First-principles data

1. Na2ClBr [R-3m]: HSE03 calculated minimum direct band gap 5.160 eV
2. indium nitride, Va_In (q = 0), 36-atom supercell: GGA-PBEsol total spin moment per cell 2.923 μB, maximum local spin moment 0.450 μB